TM predicts that Al3N2As in I-4m2 (+1.5% biaxial strain in the (001) plane) has a mean atomic volume of 13.6 Å³ per atom. MS0 predicts that TaOF2 in No. 123 has a heat of formation of -2.72 eV atom⁻¹. PET-OMat-S+D3(BJ) (machine-learned potential) gives Nb2Sn3S10 in No. 12 (remark: without LO-TO splitting) a highest optical phonon frequency at Γ of 358 cm⁻¹. DFT (PBEsol) predicts that K5PdAgO2 in No. 123 has a heat of formation of -0.64 eV atom⁻¹.